DFT results

| Compound | Space group | Theory | Result |
|---|---|---|---|
| Sr3CrN4 | Pbca | r²SCAN shifted to the HSE06 gap | refractive index in the long-wavelength limit 2.40; high-frequency dielectric constant 5.75; index of refraction at 589 nm 2.61; birefringence Δn at long wavelengths 0.050; birefringence at 589 nm 0.055; direct absorption onset at α = 1 μm⁻¹ 2.70 eV |
| CaRh4Bi12 | Im-3 | r²SCAN+rVV10 | N(EF) 0.40 per eV per atom |
| InAg2Ca3 | P4/mmm | r2SCAN | N(EF) 0.58 per eV per atom |
| Pd2SrP | Pnma | r2SCAN | L* 71; color coordinate a* 3; b* value -1; C*ab 3 |